Computed values

We ran RPBE at r2SCAN's lattice on the Si-F pair (Si_Ga–Fᵢ) in wurtzite GaN (charge 0, Cs symmetry, local vibrational mode: the 2nd highest of 10 found about its light atoms) (remark: further local modes may be missing) and found that its wave number within the harmonic approximation is 780 cm-1. When the band of the C-C stretch of CH bonded to two C and Mo (mixed with the bend of CH bonded to two C and Mo; bend of CH bonded to two C and two Mo; the 2nd highest in wavenumber of 3 such; 2 modes per cell) at the reacting site after the step aniline → NHPh* + H* (aniline dissociates at a bond to H) on bare Mo(110) (1.1 nm² cell) is calculated with PBEsol (remark: such values missed their lab check in r2SCAN+rVV10; the product may have lower forms), the intensity-weighted centroid of the harmonic frequencies is 1288 cm-1. When the band of the bend of OH bonded to Si (mixed with the motion of the slab's own bonds; one mode per cell) at the reacting site after the step O-H* + (O)2HfCl2* → (O)3HfCl* + HCl (earlier: HfCl4 binds at O-H and loses Cl as HCl, then the grafted group loses Cl as HCl to another O-H) on OH-terminated amorphous SiO₂ (4.1 OH nm⁻²) (A_cell = 1.5 nm²) is calculated with r2SCAN+rVV10 (remark: such values missed their lab check in r2SCAN+rVV10; one small patch, and a learned potential made the glass; the product may have lower forms; less sure, as it couples to atoms that were held), the wave number (harmonic) is 851 cm-1. When the band of the skeletal bend at CH bonded to two C and Ru (mixed with the skeletal bend at Ru bonded to six C and N; skeletal bend at C bonded to O and Ru; the lower in wavenumber of 2 such; 2 modes per cell) at the reacting site after the step Ru(chd)(CO)3 → Ru(chd)(CO)2* + CO (chd = 1,3-cyclohexadiene) on β-Si3N4(0001) with 6.0 NH2 and 6.0 NH per nm² (1.5 nm² cell) is calculated with r2SCAN+rVV10 (remark: such values missed their lab check in r2SCAN+rVV10; the product may have lower forms), the intensity-weighted centroid of the harmonic frequencies is 546 cm-1 and the harmonic frequency with H replaced by D is 513 cm-1. When the band of the O-H stretch of OH bonded to two Al (the higher in wavenumber of 2 such; 3 modes per cell) at the reacting site before the step O-H* + SiPh(OMe)3 → O-SiPh(OMe)2* + MeOH on α-Al₂O₃(0001) (hydroxylated, bridging OH: 15.3 nm⁻²) (A_cell = 1.4 nm²) is calculated with rev-vdW-DF2 (remark: such values missed their lab check in r2SCAN+rVV10), the intensity-weighted centroid of the harmonic frequencies is 3732 cm-1. When the band of the Si-Cl stretch of Cl bonded to Si (mixed with the skeletal bend at Si bonded to three Cl and two O; one mode per cell) at the reacting site after the step O-H* + SiCl4 → O-SiCl3* + HCl on hydroxylated monoclinic HfO2(-111), with 2.3 terminal OH and 2.3 bridging OH per nm² (1.3 nm² cell) is calculated with rev-vdW-DF2 (remark: such values missed their lab check in r2SCAN+rVV10; the product may have lower forms), the wave number (harmonic) is 487 cm-1. We ran r2SCAN on a C interstitial (Cᵢ) in cubic diamond (C) (charge -2, Cs symmetry, local vibrational mode: the 3rd highest of 3 found about its light atoms) (remark: the structure may be metastable in r2SCAN) and found that its wave number within the harmonic approximation is 1464 cm-1 and its ω_harm (¹²C → ¹³C at the defect's C) is 1442 cm-1. When the Si-F pair (Si_Ge–Fᵢ) in diamond-cubic Ge (at the measured lattice, charge +1, C1 symmetry, local vibrational mode: the highest of 4, shared by the defect's Si and F) is calculated with HSE06, the harmonic vibrational frequency (64-site supercell, single k-point) is 652 cm-1. When the Ti-H pair (Ti_Mg–Hᵢ) in B1 MgO (charge -1, C3v symmetry, local vibrational mode: the highest of 2) is calculated with RPBE at r2SCAN's lattice, the wave number within the harmonic approximation is 1973 cm-1. We ran rev-vdW-DF2 on the band of the Si-H stretch of SiH3 bonded to Si (the higher in wavenumber of 2 such; one mode per cell) at the reacting site after the step SiH3CH3(g) → SiH3* + CH3* (at two bonded surface atoms (bare Si and bare Si)) on otherwise hydrogen-terminated Si(110) surface (A_cell = 1.3 nm²) (remark: the product may have lower forms) and found that its wave number (harmonic) is 2175 cm-1. We ran r2SCAN on Si on C's site next to Si on C's site in 4H-SiC in P63mc (4H polytype, charge 0, Cs symmetry, local vibrational mode: the highest of 5, in a phonon gap) (remark: its lab check passed, but had no case like this) and found that its wave number within the harmonic approximation is 690 cm-1 and its harmonic frequency with the defect's ²⁸Si replaced by ³⁰Si is 686 cm-1. When the Ga-Si pair (Ga_In–Si_In) in bixbyite In₂O₃ (charge +1, C1 symmetry, local vibrational mode: the highest of 4 found about its light atoms, mainly a stretch of O-Si) is calculated with PBEsol at r2SCAN's lattice (remark: its lab check passed, but had no case like this), the wave number within the harmonic approximation is 775 cm-1.